crystal; case; theory; remark; core-level Cu 2p3/2 binding energy (from the Fermi level, calibrated to one measured line) [eV]; core-level Cu 2p3/2 binding-energy shift (relative to the substrate's own line) [eV]; initial-state part of the Cu 2p3/2 shift (relative to the substrate's own line) [eV]; final-state (screening) part of the Cu 2p3/2 shift (relative to the substrate's own line) [eV]
clean Cu(111); "surface Cu atom (bonded to 9 Cu, and to Si of the adsorbate; level with the adsorbate-free surface's top heavy atom) beside the adsorbed product of the step SiH4 → SiH3* + H*, adsorbed at an areal density of 1.14/nm²"; r2SCAN ΔSCF on r2SCAN+rVV10 geometries; "its lab check passed, but had no case like this; the product may have lower forms"; 932.92; 0.12; 0.14; -0.02